{"compound": "I4/m Nb5Te4(110)/P4mm BaTiO3(210) Schottky contact", "method": "r²SCAN+rVV10 with HSE06 band edges", "remark": "this method failed a lab check: a barrier's change between two metals on one substrate", "n-SBH [eV]": 0.11, "p-SBH [eV]": 3.18}
{"compound": "interface between Au(001) and LaAlO3(10−14) (rhombohedral perovskite type)", "method": "r²SCAN+rVV10", "interfacial spacing d [Å]": 2.01}
{"compound": "interface between Pt3Sn(111) and HfO2(110) (polar orthorhombic hafnia structure)", "method": "r²SCAN+rVV10 with HSE06 band edges", "n-SBH [eV]": 3.21}
{"compound": "Fm-3m CoSi2(110) on a P42/mnm MgF2(110) substrate", "method": "r²SCAN+rVV10", "remark": "this method failed a lab check: work of separation", "work of separation (WoS) [J m⁻²]": 0.47}
{"compound": "Ti–ZnSe(110) interface", "method": "r2SCAN meta-GGA", "interface energy [J m⁻²]": -0.32}
{"compound": "R-3c Ga2O3(0001) on an Im-3m W(111) substrate", "method": "r²SCAN+rVV10", "remark": "this method missed its lab check", "static dielectric constant ε⊥ of the film perpendicular to its plane": 17.9}
{"compound": "InGaAs2 with an a-La0.8Ti0.2O1.6 overlayer", "method": "dielectric-dependent PBE0", "remark": "a learned potential made the glass; this method failed its lab check", "calculated energy gap of the insulator [eV]": 5.454}
{"compound": "F-43m ZnS(110) on a Fd-3m Si(110) substrate", "method": "r²SCAN+rVV10", "interfacial separation energy per unit area [J m⁻²]": 2.09, "shortest cross-interface distance d_min [Å]": 2.25, "interface dipole potential step [eV]": -0.34}